Computed values

Compound & Symmetry & System & Theory & Remark & Result \\
\hline
perovskite WNaO$_3$ & - & - & DFT (r2SCAN) & - & bulk modulus 231 GPa \\
In$_2$NiGeO$_6$ & #14 & (10$\bar{1}$) surface plane & r2SCAN+U & - & surface energy 1.43 J/m2 \\
Ca3Pd4Ge4 & Immm & - & DFT (r2SCAN) & - & volume 19.0 Å³/atom \\
Al2SiTe & I-42d & (102) surface & r2SCAN+rVV10 & - & surface energy 0.88 J/m2 \\
rock-salt magnesium selenide & #225 & - & phonons at Γ and the response to a field (r2SCAN+rVV10) & - & static permittivity, as AMSET was given it 16.3; polar phonon's effective energy 39 meV \\
Cu2GaBS4 & I-4 & temperature: 600, bands: hse06, carriers: holes, doping: 19 & AMSET without the carriers' screening of phonons (r2SCAN's bands fitted to HSE06's, with spin-orbit coupling) & - & mobility of holes at 600 K by AMSET 15 cm²/(V s); mobility of holes at 600 K by AMSET along the second-best axis 14 cm²/(V s); share of polar phonons in the pure crystal's scattering of holes at 600 K 96 %; rate at which polar phonons scatter holes in the pure crystal at 600 K 99.3 per ps; mobility with 10¹⁹ holes per cm³ at 600 K by AMSET 10 cm²/(V s); conductivity with 10¹⁹ holes per cm³ at 600 K by AMSET 16 S/cm \\
Li2TeO4 & P4122 & - & DFT (r2SCAN) & - & lattice thermal conductivity in its best direction at 300 K by the Boltzmann equation in r2SCAN 4.17 W/(m K) \\
Ba4Si23 & Pm-3n & - & DFT (r2SCAN) & - & shear modulus 44 GPa; Young's modulus 111 GPa \\
yttrium zirconium nitride (YZr$_3$N$_4$) & #221 & - & r2SCAN, with independent particles & - & film's extinction coefficient k at 365 nm 0.56; film's refractive index n at 365 nm 1.82 \\
rubidium cobalt chloride (Rb$_2$CoCl$_5$) & #62 & - & r2SCAN+U & - & formation energy -1.51 eV/atom \\
LuAlB$_2$O$_6$ & #148 & - & hybrid DFT (HSE06) & without LO-TO splitting & highest zone-center phonon 1282 cm-1 \\
titanium niobium carbide (Ti$_5$NbC$_3$) & #12 & gap: HSE06, wavelength: 365, period: 100, width: 30, height: 150 & r2SCAN+rVV10, with independent particles & - & film's refractive index n at 365 nm 2.86; film's extinction coefficient k at 365 nm 1.92 \\
lithium lanthanum tantalum oxide (LiLa$_2$TaO$_6$) & #14 & - & DFT (r2SCAN) & - & density 7.21 g/cm³; energy above competing phases 3 meV/atom; cohesive energy 6.84 eV/atom \\
CdAg$_2$SiSe$_2$S$_2$ & #5 & - & TASK & - & calculated excess of the least direct gap over the band gap in TASK 0.14 eV \\
magnesium cadmium telluride (Mg$_2$CdTe$_3$) & #9 & - & DD-r2SCANH with spin-orbit coupling & - & calculated band gap 2.98 eV \\
yttrium tantalum oxide (YTa$_3$O$_9$) & #11 & - & DFT (r2SCAN) & - & volume 11.7 Å³/atom \\
scandium cobalt germanide (Sc$_2$CoGe$_2$) & #12 & - & DFT (r2SCAN) & - & volume 17.0 Å³/atom \\
platinum aluminum antimonide (Pt$_5$AlSb) & #123 & - & DFT (r2SCAN) & - & depth of absorption at 30.4 nm by TDDFT 11.0 nm; depth of absorption at 58.4 nm by TDDFT 6.6 nm; reflectance at 30.4 nm by TDDFT 1.85 %; reflectance at 58.4 nm by TDDFT 15.4 % \\
strontium calcium lead oxide (SrCaPb$_2$O$_6$) & #26 & - & DFT (r2SCAN) & - & magnetic moment 0.00 μB/atom \\
LaTi4S8 & R-3m & - & a learned potential, Reuss's bound at 300 K, on a structure that the potential relaxed and DFT didn't & - & Reuss bulk modulus at 300 K by a learned potential 58.7 GPa \\
PtFeSbO$_6$ & #163 & - & Boltzmann equation in r2SCAN+U & - & share of the lattice thermal conductivity that is tunnelling between modes at 300 K by the Boltzmann equation in r2SCAN+U 3.30 %; mean width of the phonons, as a share of their frequency, at 300 K by the Boltzmann equation in r2SCAN+U 0.80 % \\
La$_3$B$_2$N$_3$ & #10 & - & DFT (r2SCAN) & - & shear modulus 69 GPa; Young's modulus 170 GPa \\
HfTi2C2 & R-3m & - & DFT (r2SCAN) & - & density 7.53 g/cm³; energy above competing phases 71 meV/atom; cohesive energy 7.03 eV/atom; states at Fermi level 0.55 per eV per atom \\
SnZn$_2$SiN$_4$ & #31 & - & hybrid DFT (HSE06) & - & calculated band gap 2.56 eV \\